Calculated properties

Crystal, Space group, Case, Theory, Remark, Result
amorphous In-Ga-Zn-O (In:Ga:Zn = 4:1:1), -, "O atom (bonded to 4 In; 3.70 Å from the defect) at interstitial H (charge +1; as a hydroxyl; nearest metals Zn at 2.4 Å, Ga at 2.5 Å, In at 2.6 Å, In at 2.8 Å and In at 2.9 Å)", HSE06 on r2SCAN geometries, such values missed their lab check; a learned potential made the glass, ¹⁷O QCC (C_Q) -2.50 MHz
elementary step cyclo[CCHCHCHCH]* → cyclo[CCCHCHCH]* + H* on the Si/Ti-terminated Ti5Si3(0001) surface, -, -, rev-vdW-DF2, the program warned about an electronic state, "C–H distance in the transition state, breaking bond 1.44 Å; imaginary frequency of the transition state (magnitude, rigid slab) 971 cm^-1; zero-point energy correction to the forward activation energy -0.13 eV"
4H-SiC, -, "pair made of a S-on-C substitution and a Si vacancy, on a hexagonal C lattice site and a quasi-cubic Si lattice site, total spin moment 1 μB in the -1 charge state and 0 μB in the -2 charge state", DFT-HSE06, "the carrier changes its orbital on the way; such barriers missed their lab check, and real ones can be far lower", "ΔE_b for electron capture, q = -1 (classical, from potential energy curves along the configuration coordinate) 0.15 eV; activation barrier for capture of an electron at charge -1, Marcus model 0.18 eV; Marcus barrier for hole capture in charge state -2 2.17 eV"
ZrSi2, Cmcm, "He migration by the interstitial mechanism, at the highest saddle for diffusion along [001], He next to 2 Zr and 4 Si", DFT-r2SCAN, -, QTAIM atomic charge q(He) -0.15 e; V_Bader(He) 3.8 Å³
"first transition state in the aqueous oxidation of the Si-Si bond of Si(OH)2-Si on an edge of a ten-atom cage cut from silicon and capped with H, as on a (100) face (a cluster model of silicon) by H2SO5", -, "3 further explicit waters, etchant at 1 mol/L, its parts already together, multistep oxidation; at this point: Si-O forms and H transfer", ωB97M-V/SMD//B3LYP-D4, -, WBI of the Si–Si bond to the leaving group 0.89; q_IAO(central Si) 1.13 e; IAO charge on the leaving Si -0.03 e; Wiberg bond order of the Si–O bond being formed 0.26
Si-I, -, "pair made of a substitutional Sn atom and Cr at an interstitial site, charge +1, spin 5/2, about C2v symmetry, nucleus: Cr with 9 Si at 2.48 to 2.78 Å and 1 Sn at 2.84 Å, part of the defect and with the most spin", PBEsol on HSE06 geometries, -, atomic spin population (Voronoi partitioning) 3.327 electrons
alpha-cristobalite SiO2 (101) surface carrying 4.9 × 10¹⁴ single silanols/cm², -, "band of the Si-O stretch of OH bonded to Si (mixed with the motion of the slab's own bonds; the lower in wavenumber of 2 such; one mode per cell) at the reacting site after the step O-H* + SiH3(NiPr2) → O-SiH3* + HNiPr2, 1.6 nm² supercell", DFT-PBEsol, such values missed their lab check in r2SCAN+rVV10; another conformer than in r2SCAN+rVV10; the product may have lower forms, band position (harmonic approximation) 930 cm^-1
Ru substitution for Ni at the (011) TB in MnP-type NiSi, -, one segregated atom for every 0.66 nm² of boundary, DFT-r2SCAN, not checked against measurements, "Rice-Wang change in cleavage work per impurity atom (negative when embrittling), impurity at its minimum-energy site on either cleaved surface 0.13 eV; ΔW_sep (solute at its lowest-energy fracture-surface site) 0.03 J/m²; ΔE_seg,surf vs substitutional site in bulk NiSi, most stable site on either fracture surface, negative if bound 0.06 eV"
"Ga vacancy near the SiO2/Al0.25Ga0.75N interface, polar faces", -, "3.9 Å deep in Al0.25Ga0.75N from interface 2, the N-polar (000-1) face of Al0.25Ga0.75N in contact with SiO2, 4-fold N coordinated", DFT-r2SCAN, one site in one model; shallow levels aren't counted; the defect moves or rebonds away from this site, stable charge state q at E_F = E_V (Al0.25Ga0.75N) 3 e; most stable defect charge when the Fermi energy is at the bottom of the Al0.25Ga0.75N conduction band -3 e
amorphous Ga2O3, -, "Ga atom (with a share of the trapped electrons; neighbours O at 1.85, 1.90 and 1.93 Å; nearest metal Ga at 2.47 Å; 3.62 Å from the defect) at interstitial H (charge -1; as a hydroxyl; nearest metals Ga at 2.4 Å, Ga at 2.4 Å, Ga at 2.6 Å, Ga at 2.6 Å and Ga at 2.6 Å)", DFT-r2SCAN, a learned potential made the glass; metals trap two of the electrons; includes a lasting rearrangement of the glass, n_s(defect) − n_s(no defect) within the same atom's sphere 0.09
"fluorinated bixbyite Y2O3(111), with 3.1 F per nm²", -, "ligand transfer F* + TiCl4 → Cl* + TiFCl3, which hands Cl to a top Y atom (originally bonded to 3 O and 3 F), 1.94 nm² cell", r2SCAN+rVV10, this method missed its lab check on barriers; the products lie above the transition state; the saddle covers only part of the step, transition state energy with respect to the separated reactants -1.51 eV
a-InGaO (In:Ga = 1:1), -, "O atom (bonded to 2 In and 2 Ga; 3.69 Å from the defect) at an O vacancy holding one H (charge -1; as H on metal; the missing O was bonded to 2 In and 2 Ga; nearest metals Ga at 1.9 Å, In at 2.1 Å, In at 2.2 Å, Ga at 2.3 Å and Ga at 3.6 Å)", LAK on r2SCAN geometries, "such values missed their lab check; a learned potential made the glass; metals trap two of the electrons, and in HSE06 such forms are almost never as stable as charge +1", ¹⁷O QCC (C_Q) -2.42 MHz
N vacancy near the amorphous Al2O3/amorphous Si3N4 interface, -, "layer: amorphous Si3N4, distance from interface 2: 1.8 Å, bonded atoms: 3 Si", DFT-HSE06, one site in one model; a metastable level; this method missed its lab check, "Franck–Condon (vertical) transition level from charge +3 to +2, above E_v of a-Si3N4 3.15 eV; energy gained by relaxing the defect in charge state +2 from the geometry of charge state +3 1.84 eV; Franck–Condon (vertical) transition level from charge +2 to +3, above E_v of a-Si3N4 -0.33 eV; energy gained by relaxing the defect in charge state +3 from the geometry of charge state +2 1.65 eV; mass-weighted displacement ΔQ between charge states +3 and +2 3.2 amu^½ Å"
gas-phase reaction NbF4I + HI → NbF3I2 + HF, -, -, transition-state theory with Eckart tunneling on ωB97M-V//ωB97X-D3(BJ), this method missed its lab check on rates, decadic logarithm of the reaction rate constant in cm³ per molecule per second at 100 °C in the high-pressure limit -20.3; decadic logarithm of the reaction rate constant in cm³ per molecule per second at 200 °C in the high-pressure limit -18.9; decadic logarithm of the reaction rate constant in cm³ per molecule per second at 300 °C in the high-pressure limit -18.0; decadic logarithm of the reaction rate constant in cm³ per molecule per second at 400 °C in the high-pressure limit -17.3
amorphous InGaZnO4 with 6.9 OH groups/nm², -, "C atom (bonded to 2 H, N and C; one of 4 alike) of intact adsorbed Hf(NEtMe)4, at a coverage of 0.43/nm²", HSE06 ΔSCF on r2SCAN+rVV10 geometries, "its lab check passed, but had no case like this; one small patch, and a learned potential made the glass; the surface is metastable, as it has a lower form; at best metastable, as a reacted form is lower", "C 1s binding energy (referenced to the vacuum level of the adsorbate-free surface, calibrated to one measured line) 290.30 eV"
θ-Al2O3, C2/m, "pair made of a N-on-O substitution and an Al vacancy, charge -3, spin 1/2, on the Al site with 4 O at a mean 1.77 Å and the O site with 3 Al at a mean 1.83 Å, about Cs symmetry, nucleus: Al with 4 O at 1.76 to 1.83 Å, 2.47 Å from the atom with the most spin, mean of 2 alike", DFT-HSE06, -, e²qQ/h of ²⁷Al -9.54 MHz; quadrupolar asymmetry parameter η_Q 0.69; atomic spin population (Voronoi partitioning) -0.004 electrons; N_s↑ − N_s↓ in the atom's PAW sphere -0.001 electrons; p-orbital spin population in the atom's PAW sphere -0.001 electrons; d-projected spin magnetization within the atom's PAW sphere -0.001 electrons
wurtzite GaN, P63mc, "Be on Ga's site next to a vacancy of Ga, charge -1, spin 3/2, about C1 symmetry, nucleus: Ga with 4 N at 1.93 to 1.96 Å, 1.93 Å from the atom with the most spin", DFT-HSE06, the isotropic part lacks core polarization, ⁶⁹Ga principal hyperfine coupling constant (smallest in magnitude) -38.6 MHz; intermediate-magnitude principal value of the ⁶⁹Ga hyperfine tensor -40.1 MHz; largest-magnitude principal value of the ⁶⁹Ga hyperfine tensor -40.8 MHz
pristine Re(0001) surface, -, "reaction NH3 → NH2* + H* (dissociative adsorption), surface cell area 1.05 nm²", transition-state theory on RPBE//r2SCAN+rVV10, r2SCAN+rVV10 missed its lab check on barriers, "log10(rate/s⁻¹) per free site from the gas at 1 Torr, 300 °C -2.6; log10(rate/s⁻¹) per free site from the gas at 1 Torr, 400 °C -1.8; log10 k (s⁻¹) for barrier crossing from the adsorbed state, 100 °C -2.1; log10 k (s⁻¹) for barrier crossing from the adsorbed state, 200 °C 1.0; log10 k (s⁻¹) for barrier crossing from the adsorbed state, 300 °C 3.0; log10 k (s⁻¹) for barrier crossing from the adsorbed state, 400 °C 4.5"
BH2F* dissociation to BH2* + F* at the (100) surface of iridium, -, -, optB88-vdW//rev-vdW-DF2, "the same calculation in rev-vdW-DF2 missed its lab check; the path may rise further; only an estimate, as no saddle converged; a reactant or product has no intact minimum; further bonds break past the saddle", transition-state energy relative to the gas-phase reactant -0.16 eV
adsorbate-free Cr2O3(01-12), -, "reaction Cr(HCOO)2* + HCOOH(g) → Cr(HCOO)3* + H* (on O) at a top Cr atom (originally bonded to 5 O), surface unit cell of 1.32 nm²", r2SCAN+rVV10, not checked against measurements; a state may be metastable; the last uptake includes an O atom's return to its site, reaction energy of the ligand's uptake -2.34 eV
amorphous HfO2 between TiN(001) electrodes, -, "interstitial F (1.7 Å into the amorphous HfO2 from the electrode's outer plane; nearest its centre are F at 0.0 Å, Ti at 2.0 Å and Hf at 2.1 Å) in a stack", PBEsol on r2SCAN geometries, "atoms' shifts narrowly missed their lab check; one small model of the interface; the stack has a lower, rebuilt form; includes a wider rearrangement of the stack; atoms move off their sites", "defect-induced Ti 2p core-level binding-energy shift without final-state effects, for an individual atom 2.0 Å from the defect centre -0.13 eV; defect-induced Hf 4f core-level binding-energy shift without final-state effects, for an individual atom 2.1 Å from the defect centre 0.71 eV; defect-induced O 1s core-level binding-energy shift without final-state effects, for an individual atom 2.2 Å from the defect centre -0.55 eV; defect-induced Hf 4f core-level binding-energy shift without final-state effects, for an individual atom 2.2 Å from the defect centre 0.98 eV; defect-induced N 1s core-level binding-energy shift without final-state effects, for an individual atom 2.5 Å from the defect centre -0.15 eV; defect-induced O 1s core-level binding-energy shift without final-state effects, for an individual atom 2.6 Å from the defect centre 0.02 eV"
Al(N(CH3)2)3 adsorbed on Al-terminated θ-CuAl2(001) precovered with 8.2 Cl per nm², -, 1.83 nm² cell, RPBE//rev-vdW-DF2, the same calculation in rev-vdW-DF2 missed its lab check on clean surfaces; the surface itself rearranges; it binds differently on the clean surface, "E_ads − E_ads(clean surface), positive if weaker 1.42 eV"
Si dangling bond bonded to two O atoms and one Si atom near the interface between SiO2 and Si(111), -, "1.4 Å into the amorphous SiO2 from interface 1, total charge 0, reaction: Si• + H2O → Si-OH + H", HSE06 + transition-state theory with a kT/h prefactor, "one path at one site in one model; the bonds that change differ from those named; the released atom ends up bonded, not free; an end point may not be fully relaxed; the path dips below its end; only one step of a longer route, starting from an intermediate; not checked against measurements", log10(k_rev/s⁻¹) with zero-point energy correction at 125 °C 6.3; log10(k_rev/s⁻¹) with zero-point energy correction at 400 °C 9.2
oxygen vacancy in amorphous indium–tin oxide (In:Sn atomic ratio 1:1), -, "O coordination 2 In + 2 Sn, mean of 3 sites", DFT-HSE06, a learned potential made the glass; not checked against measurements, "minimum one-hop energy barrier for vacancy migration, charge +2 0.47 eV"
bimolecular gas-phase exchange SiF4 + SiH2Cl2 → SiHF3 + SiHCl2F, -, -, ωB97X-D3(BJ), -, "bond length r(Si–F) (reactant 1, reacting bond) 1.57 Å; Mayer bond order of the reacting Si-F bond in the first reactant 1.20; net charge on the Si atom in reactant 1 by Hirshfeld partitioning 0.69 e; Si–H bond length (reacting bond, second reactant) 1.47 Å; Si–H Mayer bond order in the second reactant (reacting bond) 0.94; Si Hirshfeld charge (reactant 2) 0.35 e"
bare monoclinic ZrO2(-111), -, "O atom (bonded to C, and to Zr of the surface; O-C 1.17 Å, O-surface Zr 2.43 Å; one of 2 alike) of intact adsorbed W(CO)6, coverage 0.75 per nm²", PBEsol ΔSCF on r2SCAN+rVV10 geometries, "its lab check passed, but had no case like this", "O 1s binding energy (referenced to the vacuum level of the adsorbate-free surface, calibrated to one measured line) 537.92 eV; O 1s core-level shift with respect to the substrate line 2.58 eV"
Si–N bond cleavage in Si(CH2SiH3)(OH)2-NHSiH3 (a cluster model of SiCN) by aqueous F⁻ in the presence of NH4⁺, -, "3 additional explicit water molecules, 1 M preassociated etchant, associative pathway", r2SCAN-D4/SMD//B3LYP-D4, "this method missed its lab check; in ωB97M-V/SMD it lies below a neighboring minimum, so is no barrier from that side", "ΔG‡ for H transfer via TS3 measured from the separated reactants at 25 °C 22.3 kJ/mol; G_rel of the 4th TS (Si–N bond-breaking step, 25 °C, separated reactants as reference) 27.9 kJ/mol"
HfZrO4, Pc, "N on O's site next to Si on Hf's site, polar orthorhombic phase, Hf and Zr in alternate (001) planes, charge +2, spin 1/2, on the O site with 2 Hf and 2 Zr at a mean 2.19 Å, about C1 symmetry, nucleus: Hf with 7 O at 2.09 to 2.24 Å, 3.5 Å from the atom with the most spin", PBEsol on HSE06 geometries, -, atomic spin population (Voronoi partitioning) 0.004 electrons
rutile (TiO2), -, "vanadium-on-Ti substitution, total magnetization (μB): 0 for q = +1, 1 for q = 0", DD-r2SCAN + one-dimensional multiphonon theory with HSE06 coupling, "depends on the cell's size; the host also self-traps holes; other routes probably dominate; depends on where the coupling is taken; such values missed their lab check badly, and real capture can be far faster", "direct multiphonon hole capture cross-section at 300 K, charge state 0 1.4e-17 cm²"
baddeleyite-type HfO2, -, "pair made of a Sn-on-Hf substitution and N at an interstitial site, charge +1, atom: N with 2 O at 1.46 to 1.52 Å and 2 Hf at 2.15 to 2.43 Å, part of the defect", r2SCAN ΔSCF, such values missed their lab check, N 1s core-level binding energy shift relative to substitutional N on the O site in charge state -1 5.54 eV; initial-state contribution to the N 1s core-level shift relative to substitutional N on the O site in charge state -1 4.96 eV; final-state contribution to the N 1s core-level shift relative to N on the O site in charge state -1 0.58 eV
gas-phase reaction W(OH)Cl4 + H2O → W(OH)2Cl3 + HCl, -, -, transition-state theory with Eckart tunneling on CCSD(T)//ωB97X-D3(BJ), "the same calculation in ωB97M-V missed its lab check on rates; strong spin-orbit coupling is left out; its basis overbinds saddles with such heavy atoms, so the barrier is probably too low", decadic logarithm of the reaction rate constant in cm³ per molecule per second at 100 °C in the high-pressure limit -14.4; decadic logarithm of the reaction rate constant in cm³ per molecule per second at 200 °C in the high-pressure limit -14.3; decadic logarithm of the reaction rate constant in cm³ per molecule per second at 300 °C in the high-pressure limit -14.1; decadic logarithm of the reaction rate constant in cm³ per molecule per second at 400 °C in the high-pressure limit -14.0
romarchite (SnO), -, "N-on-O substitution, charge -1, S4 but nearly D2d symmetry, local vibrational mode: the only one, 2-fold degenerate", DFT-r2SCAN, -, KE(defect N)/KE(mode) 0.74; fraction of the mode's kinetic energy on a nearby O atom (largest contribution among 4 such atoms) 0.05; fraction of the mode's kinetic energy on a nearby O atom (2nd largest contribution among 4 such atoms) 0.05; fractional contribution of a nearby oxygen atom to the kinetic energy of the mode (3rd highest of 4 such contributions) 0.05; fractional contribution of a nearby oxygen atom to the kinetic energy of the mode (4th highest of 4 such contributions) 0.05